DFT results

4H-CSi, silicon vacancy next to sulfur at the carbon position, hk pair with h on the Si sublattice and k on the C sublattice, net magnetic moment 1 μB when the charge is +1 and 2 μB when it is 0 by HISS (remark: the spin is unsure; may be a broken-symmetry spin state; this method missed its lab check) => transition level above valence band (+1/0) 1.77 eV, transition level below conduction band (+1/0) 1.91 eV